DFT results

| crystal | symmetry | case | method | result |
|---|---|---|---|---|
| LaAc | P4/mmm | - | r²SCAN | mean atomic volume 41 Å3/atom |
| Pb5Se3Te2 | C2/m | (110) surface, film thickness 8.3 Å | GGA-PBEsol | E_surf 0.4 J m-2 |
| W3MoS4Te2Se2 | Pm | - | rev-vdW-DF2 | reciprocal of the direction-averaged inverse hole effective mass 1.051 m₀; mixing enthalpy with respect to Pm W3MoS4Se4 and Pm W3MoS4Te4 -0.794 meV atom⁻¹ |
| 3R-MoS2 | - | two-dimensional crystal, 3 ML | PBE+D3(BJ) | computed Eg 1.0 eV |
| Al3As2Sb | P3m1 | P replacing Sb (P_Sb), site fraction 1/4 | HSE06 | computed maximum gap around the Fermi energy 1.579 eV; computed highest occupied to lowest unoccupied eigenvalue gap 1.579 eV |
| NiPdGe | Pmn21 | (100) surface, film thickness 7.8 Å | GGA-PBEsol | work function φ 4.9 eV |
| GaInAl2O6 | R3 | - | HSE06 | computed Eg 4.8 eV |
| SiGeAs2O | P21 | - | mBJ | CBM effective mass 0.37 m₀ |